S on O's site near the interface of amorphous HfO2 on monolayer MoS2, 1.2 Å into the amorphous HfO2 from interface 1, at a site bonded to 3 Hf by r²SCAN+rVV10 (remark: one site in one model; shallow levels aren't counted; includes a wider rearrangement of the stack; a charge that is stable in HSE06 wasn't tried in r2SCAN) -> stable charge with the Fermi level at the VBM of monolayer MoS2 2 e, stable charge with the Fermi level at the CBM of monolayer MoS2 0.00 e